Calculated properties

P21/c TaON(111) on P2/c ScTaO4(11-1), fit 2 was studied in r2SCAN+rVV10 with HSE06 band edges, where its valence band offset (TaON relative to ScTaO4) equals 1.27 eV and its conduction band offset (TaON relative to ScTaO4) equals -1.45 eV.
Within HSE06 with spin–orbit coupling, the In0.125Ga0.875As0.1875Sb0.8125/In0.25Al0.25Ga0.5As0.25Sb0.75 interface on a (001) GaSb substrate is found to have a conduction band offset (In0.25Al0.25Ga0.5As0.25Sb0.75 relative to In0.125Ga0.875As0.1875Sb0.8125) of 0.171 eV, a valence band offset (In0.125Ga0.875As0.1875Sb0.8125 relative to In0.25Al0.25Ga0.5As0.25Sb0.75) of 0.133 eV, a calculated E_g(In0.125Ga0.875As0.1875Sb0.8125) of 0.355 eV and a calculated E_g(In0.25Al0.25Ga0.5As0.25Sb0.75) of 0.658 eV.
Within r2SCAN+rVV10 with HSE06 band edges, AlInP2(100) [zincblende (110)] covered by LiI(100) is found to have a valence band offset (LiI relative to AlInP2) of -1.15 eV and a conduction band offset (LiI relative to AlInP2) of 1.63 eV.
zirconium trialuminide (ZrAl3) (#123) (partner: Al(001)) was studied in r2SCAN+rVV10, where its work of adhesion to Al(001) (r2SCAN+rVV10) equals 3.20 J m⁻² and its wetting ratio with the aluminum (001) surface calculated using r2SCAN with the rVV10 van der Waals correction equals 1.31.
Within DFT (r2SCAN), ErZrIr6 (P4/mmm) is found to have an average volume per atom of 15.8 A^3/atom.
TiTc(100) on a TiN(100) substrate was studied in r2SCAN+rVV10, where its separation work equals 5.30 J m⁻², its d_min (film–substrate) equals 2.05 Å and its ΔΦ (TiTc relative to TiN) equals 1.34 eV.
Within G0W0 from r2SCAN (with r2SCAN's spin-orbit coupling added), diantimony trioxide (Sb2O3) (#167) is found to have a calculated minimum direct band gap (G0W0+SOC) of 4.31 eV and a calculated difference between the direct and fundamental band gaps (G0W0+SOC) of 0.00 eV.
Within DFT (r2SCAN), HfGa5La5SrO18 (#143) is found to have an E_f of -3.06 eV/atom.